Relaxed structures from a DFT study of H2O2 adsorbed on aminated monoclinic HfO2(001), with 3.8 bridging NH2 and 3.8 bridging OH per nm²

They can include metastable forms and reference structures, such as a clean host or a free molecule. Learned potentials proposed many of the starting structures, and made any amorphous part.

A slab (H26Hf32N8O66), relaxed in r2SCAN+rVV10 with the first 40 atoms held:
132
Lattice="10.179 0 0 0 10.3684 0 0 0 29" pbc="T T F"
H 4.284 1.05 5.001
H 9.373 1.047 5
H 4.287 6.232 5
H 9.374 6.232 5.001
H 3.098 2.048 5.49
H 8.188 2.046 5.488
H 3.101 7.231 5.486
H 8.187 7.23 5.488
N 3.767 1.36 5.815
N 8.857 1.359 5.814
N 3.769 6.543 5.813
N 8.856 6.543 5.814
O 4.429 3.962 6.258
O 9.518 3.962 6.258
O 4.428 9.146 6.258
O 9.518 9.146 6.258
H 0.518 0.019 6.366
H 5.608 0.019 6.365
H 0.519 5.203 6.365
H 5.607 5.203 6.369
O 1.145 0.739 6.639
O 6.234 0.739 6.64
O 1.146 5.925 6.638
O 6.234 5.923 6.642
Hf 2.993 4.974 7.156
Hf 8.082 4.974 7.157
Hf 2.992 10.159 7.157
Hf 8.082 10.158 7.157
Hf 5.071 2.413 7.383
Hf 10.161 2.412 7.382
Hf 5.071 7.597 7.383
Hf 10.16 7.596 7.383
O 1.775 3.385 7.637
O 6.864 3.384 7.637
O 1.775 8.568 7.637
O 6.864 8.569 7.637
O 3.574 1.24 8.471
O 8.664 1.239 8.471
O 3.574 6.424 8.47
O 8.663 6.423 8.471
O 4.038 3.897 8.772
O 9.129 3.896 8.773
O 4.037 9.082 8.776
O 9.131 9.082 8.774
O 0.784 1.688 9.328
O 5.868 1.696 9.332
O 0.782 6.873 9.326
O 5.869 6.881 9.332
Hf 2.465 2.776 9.656
Hf 7.555 2.775 9.656
Hf 2.461 7.963 9.658
Hf 7.554 7.962 9.656
Hf 4.698 0.223 10.11
Hf 9.792 0.221 10.114
Hf 4.697 5.407 10.108
Hf 9.786 5.406 10.107
O 1.316 4.294 10.37
O 6.414 4.306 10.359
O 1.322 9.484 10.378
O 6.418 9.498 10.355
O 3.127 6.52 11.044
O 8.217 6.517 11.043
O 3.125 1.334 11.056
O 8.219 1.332 11.053
O 3.622 3.838 11.325
O 8.714 3.837 11.33
O 3.626 9.03 11.334
O 8.718 9.023 11.327
O 0.343 0.871 12.024
O 5.425 0.858 12.018
O 5.42 6.039 12.016
O 0.343 6.055 12.006
Hf 2.057 4.948 12.264
Hf 7.144 4.95 12.26
Hf 2.066 10.138 12.286
Hf 7.147 10.132 12.264
Hf 4.28 2.395 12.72
Hf 9.371 2.399 12.726
Hf 4.289 7.593 12.716
Hf 9.386 7.585 12.714
O 0.877 3.478 13.047
O 5.985 3.455 13.015
O 0.903 8.649 13.032
O 6.016 8.61 12.983
O 2.703 1.282 13.64
O 7.786 1.275 13.626
O 2.706 6.466 13.603
O 7.813 6.454 13.603
O 3.181 3.942 13.889
O 8.269 3.939 13.898
O 3.205 9.134 13.92
O 8.291 9.126 13.896
O 4.955 1.829 14.731
O 4.969 7.001 14.733
O 10.058 6.992 14.745
O 10.027 1.826 14.763
Hf 1.668 2.764 14.992
Hf 6.75 2.774 14.966
Hf 1.682 7.948 14.981
Hf 6.785 7.915 14.953
Hf 8.832 0.206 15.231
Hf 3.748 5.409 15.203
Hf 8.853 5.387 15.225
Hf 3.759 0.237 15.284
O 5.624 4.478 15.637
O 5.629 9.597 15.572
O 0.532 4.449 15.73
O 0.506 9.634 15.676
H 6.231 10.297 15.921
H 1.159 5.172 16.01
H 6.245 5.19 15.95
H 1.126 10.364 15.964
O 2.317 6.409 16.131
O 7.418 6.396 16.131
O 2.224 1.214 16.155
O 7.37 1.212 16.162
N 3.025 3.813 16.534
N 8.056 3.807 16.552
N 2.955 8.996 16.566
N 8.059 8.997 16.552
H 3.809 3.234 16.82
H 8.724 3.121 16.883
H 3.635 8.315 16.885
H 8.724 8.304 16.873
H 6.227 1.549 17.327
H 2.547 4.107 17.379
H 7.542 4.133 17.364
H 2.428 9.275 17.386
H 7.518 9.272 17.364
O 4.451 0.857 17.516
H 3.598 1.321 17.637
O 5.414 1.933 17.771

A slab (H26Hf32N8O66), relaxed in r2SCAN+rVV10 with the first 40 atoms held:
132
Lattice="10.179 0 0 0 10.3684 0 0 0 29" pbc="T T F"
H 4.284 1.05 5.001
H 9.373 1.047 5
H 4.287 6.232 5
H 9.374 6.232 5.001
H 3.098 2.048 5.49
H 8.188 2.046 5.488
H 3.101 7.231 5.486
H 8.187 7.23 5.488
N 3.767 1.36 5.815
N 8.857 1.359 5.814
N 3.769 6.543 5.813
N 8.856 6.543 5.814
O 4.429 3.962 6.258
O 9.518 3.962 6.258
O 4.428 9.146 6.258
O 9.518 9.146 6.258
H 0.518 0.019 6.366
H 5.608 0.019 6.365
H 0.519 5.203 6.365
H 5.607 5.203 6.369
O 1.145 0.739 6.639
O 6.234 0.739 6.64
O 1.146 5.925 6.638
O 6.234 5.923 6.642
Hf 2.993 4.974 7.156
Hf 8.082 4.974 7.157
Hf 2.992 10.159 7.157
Hf 8.082 10.158 7.157
Hf 5.071 2.413 7.383
Hf 10.161 2.412 7.382
Hf 5.071 7.597 7.383
Hf 10.16 7.596 7.383
O 1.775 3.385 7.637
O 6.864 3.384 7.637
O 1.775 8.568 7.637
O 6.864 8.569 7.637
O 3.574 1.24 8.471
O 8.664 1.239 8.471
O 3.574 6.424 8.47
O 8.663 6.423 8.471
O 4.039 3.897 8.772
O 9.127 3.896 8.772
O 4.041 9.083 8.774
O 9.127 9.081 8.776
O 0.78 1.693 9.328
O 5.873 1.689 9.33
O 0.78 6.878 9.328
O 5.871 6.875 9.328
Hf 2.466 2.774 9.655
Hf 7.555 2.776 9.657
Hf 2.464 7.961 9.654
Hf 7.551 7.963 9.66
Hf 4.704 0.22 10.115
Hf 9.788 0.223 10.109
Hf 4.698 5.406 10.106
Hf 9.785 5.407 10.107
O 1.323 4.304 10.357
O 6.407 4.296 10.368
O 1.327 9.493 10.356
O 6.413 9.485 10.379
O 3.129 6.517 11.041
O 8.214 6.521 11.046
O 3.13 1.332 11.053
O 8.215 1.333 11.056
O 3.624 3.836 11.326
O 8.711 3.84 11.325
O 3.628 9.023 11.328
O 8.716 9.029 11.338
O 0.342 0.864 12.009
O 5.432 0.867 12.025
O 0.333 6.047 12.009
O 5.431 6.053 12.008
Hf 7.146 4.947 12.265
Hf 2.055 4.953 12.254
Hf 2.055 10.129 12.263
Hf 7.158 10.138 12.289
Hf 4.281 2.397 12.721
Hf 9.372 2.393 12.719
Hf 4.298 7.587 12.714
Hf 9.375 7.589 12.72
O 0.891 3.47 13.018
O 5.968 3.471 13.038
O 0.92 8.612 12.989
O 5.995 8.648 13.032
O 2.696 1.273 13.626
O 7.793 1.283 13.639
O 2.722 6.457 13.6
O 7.794 6.462 13.608
O 3.18 3.94 13.89
O 8.269 3.939 13.891
O 3.198 9.126 13.897
O 8.294 9.136 13.929
O 10.057 1.82 14.707
O 4.966 6.999 14.746
O 10.062 6.98 14.731
O 4.932 1.823 14.764
Hf 1.668 2.773 14.958
Hf 6.751 2.76 14.986
Hf 1.69 7.91 14.953
Hf 6.775 7.946 14.982
Hf 3.738 0.203 15.232
Hf 3.76 5.391 15.218
Hf 8.835 5.393 15.214
Hf 8.845 0.247 15.296
O 0.523 9.583 15.579
O 0.525 4.448 15.678
O 5.616 4.456 15.705
O 5.591 9.634 15.68
H 1.132 10.28 15.915
H 1.148 5.165 15.976
H 6.242 5.176 15.989
H 6.213 10.364 15.964
O 2.323 6.392 16.131
O 7.405 6.405 16.132
O 2.275 1.222 16.161
O 7.32 1.216 16.156
N 2.982 3.808 16.541
N 8.079 3.812 16.54
N 2.957 9 16.556
N 8.044 8.995 16.576
H 3.655 3.12 16.857
H 8.773 3.143 16.854
H 3.625 8.309 16.878
H 8.712 8.304 16.897
O 9.63 1.162 17.39
H 2.47 4.114 17.36
H 7.568 4.114 17.362
H 2.393 9.25 17.361
H 7.489 9.254 17.384
H 1.345 1.04 17.483
H 8.925 0.982 18.027
O 0.639 0.775 18.152

A slab (H26Hf32N8O66), relaxed in r2SCAN+rVV10 with the first 40 atoms held:
132
Lattice="10.179 0 0 0 10.3684 0 0 0 29" pbc="T T F"
H 4.284 1.05 5.001
H 9.373 1.047 5
H 4.287 6.232 5
H 9.374 6.232 5.001
H 3.098 2.048 5.49
H 8.188 2.046 5.488
H 3.101 7.231 5.486
H 8.187 7.23 5.488
N 3.767 1.36 5.815
N 8.857 1.359 5.814
N 3.769 6.543 5.813
N 8.856 6.543 5.814
O 4.429 3.962 6.258
O 9.518 3.962 6.258
O 4.428 9.146 6.258
O 9.518 9.146 6.258
H 0.518 0.019 6.366
H 5.608 0.019 6.365
H 0.519 5.203 6.365
H 5.607 5.203 6.369
O 1.145 0.739 6.639
O 6.234 0.739 6.64
O 1.146 5.925 6.638
O 6.234 5.923 6.642
Hf 2.993 4.974 7.156
Hf 8.082 4.974 7.157
Hf 2.992 10.159 7.157
Hf 8.082 10.158 7.157
Hf 5.071 2.413 7.383
Hf 10.161 2.412 7.382
Hf 5.071 7.597 7.383
Hf 10.16 7.596 7.383
O 1.775 3.385 7.637
O 6.864 3.384 7.637
O 1.775 8.568 7.637
O 6.864 8.569 7.637
O 3.574 1.24 8.471
O 8.664 1.239 8.471
O 3.574 6.424 8.47
O 8.663 6.423 8.471
O 4.038 3.897 8.773
O 9.128 3.896 8.773
O 4.036 9.082 8.777
O 9.13 9.081 8.774
O 0.785 1.688 9.328
O 5.87 1.69 9.328
O 0.781 6.874 9.327
O 5.872 6.875 9.328
Hf 2.466 2.776 9.657
Hf 7.553 2.775 9.655
Hf 2.461 7.962 9.659
Hf 7.554 7.96 9.656
Hf 4.696 0.223 10.111
Hf 9.793 0.22 10.112
Hf 4.696 5.409 10.109
Hf 9.785 5.407 10.108
O 1.318 4.297 10.367
O 6.408 4.301 10.365
O 1.324 9.484 10.378
O 6.409 9.485 10.364
O 8.221 1.332 11.044
O 3.126 6.519 11.045
O 8.217 6.517 11.046
O 3.124 1.333 11.058
O 3.623 3.838 11.326
O 8.71 3.84 11.327
O 3.625 9.028 11.341
O 8.716 9.022 11.328
O 0.343 0.868 12.021
O 5.431 0.868 12.009
O 0.342 6.054 12.008
O 5.425 6.054 12.014
Hf 7.14 4.948 12.265
Hf 2.06 4.952 12.261
Hf 2.065 10.137 12.289
Hf 7.145 10.129 12.263
Hf 4.285 2.394 12.723
Hf 9.368 2.399 12.714
Hf 4.287 7.593 12.726
Hf 9.381 7.583 12.717
O 0.881 3.475 13.033
O 5.977 3.467 13.029
O 0.903 8.645 13.031
O 5.991 8.641 13.026
O 2.702 1.282 13.647
O 7.792 1.273 13.603
O 2.711 6.464 13.607
O 7.802 6.457 13.608
O 3.18 3.943 13.888
O 8.27 3.935 13.898
O 3.205 9.137 13.93
O 8.281 9.118 13.893
O 4.96 1.813 14.726
O 10.033 1.824 14.744
O 10.053 6.991 14.745
O 4.967 6.994 14.753
Hf 6.765 2.749 14.984
Hf 1.656 2.773 14.967
Hf 1.681 7.939 14.98
Hf 6.777 7.924 14.976
Hf 8.84 0.205 15.214
Hf 3.751 5.393 15.216
Hf 8.841 5.387 15.224
Hf 3.758 0.237 15.294
O 5.612 4.443 15.687
O 0.526 4.453 15.7
O 0.511 9.62 15.673
O 5.626 9.613 15.674
H 6.256 10.343 15.933
H 1.153 5.174 15.987
H 6.234 5.158 15.985
H 1.128 10.349 15.965
O 7.393 1.202 16.126
O 2.312 6.393 16.131
O 7.407 6.394 16.137
O 2.201 1.204 16.155
N 2.99 3.799 16.532
N 8.082 8.992 16.547
N 8.072 3.805 16.552
N 2.96 8.977 16.567
H 8.738 3.111 16.871
H 3.709 3.161 16.854
H 3.621 8.264 16.855
H 8.756 8.303 16.861
H 2.49 4.099 17.361
H 7.551 4.103 17.369
H 2.444 9.237 17.401
H 7.573 9.293 17.37
O 4.542 0.968 17.47
H 2.72 1.285 17.653
H 4.923 0.168 17.86
O 3.429 1.232 18.373

A slab (H26Hf32N8O66), relaxed in r2SCAN+rVV10 with the first 40 atoms held:
132
Lattice="10.179 0 0 0 10.3684 0 0 0 29" pbc="T T F"
H 4.284 1.05 5.001
H 9.373 1.047 5
H 4.287 6.232 5
H 9.374 6.232 5.001
H 3.098 2.048 5.49
H 8.188 2.046 5.488
H 3.101 7.231 5.486
H 8.187 7.23 5.488
N 3.767 1.36 5.815
N 8.857 1.359 5.814
N 3.769 6.543 5.813
N 8.856 6.543 5.814
O 4.429 3.962 6.258
O 9.518 3.962 6.258
O 4.428 9.146 6.258
O 9.518 9.146 6.258
H 0.518 0.019 6.366
H 5.608 0.019 6.365
H 0.519 5.203 6.365
H 5.607 5.203 6.369
O 1.145 0.739 6.639
O 6.234 0.739 6.64
O 1.146 5.925 6.638
O 6.234 5.923 6.642
Hf 2.993 4.974 7.156
Hf 8.082 4.974 7.157
Hf 2.992 10.159 7.157
Hf 8.082 10.158 7.157
Hf 5.071 2.413 7.383
Hf 10.161 2.412 7.382
Hf 5.071 7.597 7.383
Hf 10.16 7.596 7.383
O 1.775 3.385 7.637
O 6.864 3.384 7.637
O 1.775 8.568 7.637
O 6.864 8.569 7.637
O 3.574 1.24 8.471
O 8.664 1.239 8.471
O 3.574 6.424 8.47
O 8.663 6.423 8.471
O 4.039 3.897 8.774
O 9.125 3.897 8.779
O 4.038 9.08 8.774
O 9.128 9.082 8.774
O 0.783 1.69 9.327
O 5.875 1.685 9.32
O 0.781 6.873 9.328
O 5.876 6.867 9.325
Hf 2.464 2.776 9.657
Hf 7.552 2.775 9.658
Hf 2.462 7.961 9.657
Hf 7.553 7.96 9.657
Hf 4.698 0.224 10.107
Hf 9.788 0.224 10.111
Hf 4.697 5.408 10.111
Hf 9.785 5.407 10.112
O 1.318 4.298 10.37
O 6.398 4.283 10.387
O 1.319 9.484 10.371
O 6.407 9.48 10.371
O 3.128 1.332 11.045
O 3.128 6.519 11.045
O 8.218 6.518 11.046
O 8.217 1.335 11.051
O 3.625 3.841 11.33
O 8.708 3.843 11.344
O 3.624 9.028 11.333
O 8.715 9.026 11.329
O 0.336 0.871 12.018
O 5.443 0.888 11.996
O 0.343 6.055 12.012
O 5.434 6.064 12.01
Hf 2.056 4.946 12.267
Hf 7.139 4.944 12.28
Hf 2.057 10.139 12.271
Hf 7.147 10.139 12.268
Hf 4.295 2.4 12.722
Hf 9.367 2.401 12.733
Hf 4.287 7.59 12.719
Hf 9.38 7.586 12.715
O 0.884 3.472 13.033
O 0.894 8.655 13.036
O 5.978 8.663 13.037
O 5.964 3.499 13.091
O 2.714 1.282 13.609
O 7.788 1.275 13.629
O 2.708 6.465 13.608
O 7.805 6.458 13.607
O 3.187 3.94 13.897
O 8.262 3.926 13.927
O 3.19 9.13 13.907
O 8.281 9.115 13.888
O 4.976 1.785 14.716
O 10.061 1.81 14.744
O 4.963 7.001 14.743
O 10.053 7.005 14.756
Hf 1.683 2.758 14.978
Hf 6.739 2.758 15.05
Hf 1.686 7.941 14.987
Hf 6.771 7.94 14.974
Hf 3.756 0.213 15.241
Hf 8.876 0.19 15.208
Hf 3.746 5.398 15.222
Hf 8.85 5.391 15.222
O 0.53 4.455 15.68
O 0.548 9.636 15.692
O 5.624 9.621 15.703
O 5.62 4.515 15.754
H 6.274 5.259 15.941
H 1.151 5.169 15.983
H 6.253 10.322 16.003
H 1.169 10.361 15.985
O 2.307 1.219 16.131
O 2.319 6.404 16.139
O 7.393 6.394 16.126
O 7.48 1.198 16.165
N 2.98 3.813 16.546
N 8.099 8.979 16.537
N 8.105 3.825 16.577
N 2.991 8.998 16.564
H 8.766 8.278 16.84
H 3.602 3.085 16.877
H 8.807 3.148 16.855
H 3.659 8.308 16.887
O 5.618 2.261 17.414
H 2.463 4.127 17.36
H 7.645 4.133 17.427
H 2.473 9.302 17.38
H 7.595 9.269 17.367
H 6.52 1.895 17.542
H 5.448 4.091 17.611
O 5.556 3.404 18.303
